{"formula": "SiC", "sg": "F-43m", "case": "Cr on Si's site at the C core of the Lomer edge dislocation, Burgers vector 1/2⟨110⟩, line along ⟨110⟩, glide plane (001), core structure: 5/7 ring, one defect per 12.3 Å of line", "xc": "dielectric-dependent r²SCAN hybrid on r²SCAN geometries", "remark": "the same calculation in r2SCAN missed its lab check in Si; the crystal between the cell's cores is strongly sheared", "E_b to the dislocation (q = 0, E_b > 0 attractive) [eV]": 0.73}
{"formula": "monoclinic HfO2", "sg": "P21/c", "case": "substitutional C on the O site adjacent to substitutional In on the Hf site, charge +3, on the O site with 3 Hf at 2.04 to 2.14 Å, atom: C with 3 O at 1.40 to 1.45 Å, 1 In at 2.15 Å and 2 Hf at 2.77 to 2.82 Å, part of the defect", "xc": "PBEsol ΔSCF on r²SCAN geometries", "remark": "such values missed their lab check", "C 1s core-level binding energy shift relative to interstitial C in charge state +4 [eV]": -2.87}